Simulation summary

CoPd2Ni2 intermetallic in R3m, rhombohedral | r²SCAN (remark: doubtful: it includes the strain energy of another functional's geometry) | E_f 0.08 eV atom⁻¹
Ti2Ta2CN in Cmmm, orthorhombic, SL with (m, n) = (1, 1) | PET-OMat-S (machine-learned potential) | VRH shear modulus G 111.7 GPa | aggregate Young's modulus Y (VRH) 286.8 GPa | maximum zone-centre vibrational frequency of the computational cell 730.6 cm-1
La4Sb2F4BrCl in Pmm2, orthorhombic, SL with (m, n) = (1, 1) | GGA-PBE | average volume per atom 22.9 Å³/atom
titanium tungsten selenide (TiWSe4) in P-6m2, hexagonal | r²SCAN | electronic DOS in a window of about ±0.4 eV centered on the Fermi energy 0.286 states/eV per atom
CoNiAsP in P-3m1, trigonal, SL with (m, n) = (2, 2) | SevenNet-0 (machine-learned potential) | E_f -0.42 eV atom⁻¹
MoSe2, sheet, two layers, turned 180°, Se over a hollow | rev-vdW-DF2 (remark: doubtful) | interlayer binding energy of the bilayer 0.326 J/m^2
niobium sulfide (NbS2), nanosheet | r²SCAN+rVV10 | electronic DOS in a window of about ±0.2 eV centered on the Fermi energy 0.925 states/eV per atom
gallium sulfide (GaS), nanosheet, bilayer, one layer rotated by 180°, S directly above Ga | HSE06@PBE | EA 3.60 eV
Hf2Ti2CN in I-4m2, 1 + 1 superlattice | AM05 | E_f -1.05 eV atom⁻¹
C15 ZrIr2 | GGA-PBEsol | calculated density 15.91 g/cm³ | average nearest-neighbor distance ⟨dNN⟩ 2.748 Å | lattice constant a 7.350 Å | mean bond length at the Zr site for 16-fold coordination 3.081 Å; vs measured: a = 7.36 Å (C15)
tin selenide (SnSe2), nanosheet, parallel bilayer, Se-on-Sn stacking | r²SCAN | VBM depth below vacuum 6.26 eV
yttrium scandium nitride (YSc2N3) in P-3m1, trigonal | DFT-LDA | average volume per atom 11.8 Å³/atom